First-principles data

formula  symmetry  theory  result
KSi2BO6  P212121  HSE06  calculated least direct gap 7.38 eV; calculated band gap with spin-orbit coupling 7.34 eV
Pb3Th  Pm-3m, cubic  r2SCAN  states at the Fermi level per eV per atom of its element (Th 6d) 0.58; states at the Fermi level per eV per atom of its element (Th 5f) 0.74; states at the Fermi level per eV per atom of its element (Pb 6s) 0.059; states at the Fermi level per eV per atom of its element (Pb 6p) 0.48
SrCr2As2  I4/mmm  r2SCAN  mean Bader basin volume (Sr) 19.4 Å³; mean Bader basin volume (Cr) 13.8 Å³; mean Bader basin volume (As) 28.7 Å³
AlIrRuZr  F-43m, cubic  r2SCAN  mean electron mass 0.27 electron masses
Ga9La11Pt4  Cmmm, orthorhombic  r2SCAN  electrons per atom (filled shells, La 5d) 2.2; band centre from the Fermi level (filled shells, La 5d) -2.29 eV; electrons per atom (filled shells, La 4f) 0.2; band centre from the Fermi level (filled shells, La 4f) -1.63 eV; electrons per atom (filled shells, Pt 5d) 8.8; band centre from the Fermi level (filled shells, Pt 5d) -3.62 eV
Br6Cs2Rb3Tl  C2/m, monoclinic  r2SCAN+rVV10  energy of formation -1.81 eV per atom
C8H16N2O2  P21/c, monoclinic  r2SCAN+rVV10  mean Bader basin volume (C) 8.3 Å³; mean Bader basin volume (H) 6.5 Å³; mean Bader basin volume (O) 16.1 Å³; mean Bader basin volume (N) 13.3 Å³
Ba2LaBiO6  R-3  r2SCAN + spin-orbit coupling  valence spin splitting 0.00 meV; valence spin splitting coefficient α 0.00 eV Å; conduction spin splitting 0.00 meV; conduction spin splitting coefficient α 0.00 eV Å